Calculated properties

formula & space group & method & remark & result \\
\hline
LaFe$_2$C$_2$ & Fddd, no. 70 & r2SCAN & With all its spins parallel, the crystal lies 2.3 meV per spin above this order in r2SCAN, which is far less than in the model. So its spins don't follow the model, and none of these values can be relied on & Neel temperature 219 K; mean field temperature 302 K; Curie Weiss temperature -488 K; magnon bandwidth 218 meV; fastest magnon speed 93 km/s; slowest magnon speed 57 km/s \\
Zr3Mn2Ni & P4/mmm & r2SCAN & With all its spins parallel, the crystal lies 1.7 meV per spin above this order in r2SCAN, which is far less than in the model. So its spins don't follow the model, and none of these values can be relied on & Neel temperature 935 K; mean field temperature 1100 K; Curie Weiss temperature 887 K; magnon bandwidth 290 meV; fastest magnon speed 36 km/s \\
kieserite-type CoSO$_4$·H$_2$O & - & r2SCAN+U & - & Neel temperature 17 K; mean field temperature 23 K; Curie Weiss temperature -21 K; magnon bandwidth 4.2 meV; fastest magnon speed 1.8 km/s; slowest magnon speed 1.4 km/s \\
CsMoH2Cl8 & P-1 & r2SCAN+U+rVV10 & - & Neel temperature 2.3 K; mean field temperature 4.2 K; Curie Weiss temperature 0.30 K; magnon bandwidth 3.4 meV; fastest magnon speed 1.1 km/s; slowest magnon speed 0.22 km/s \\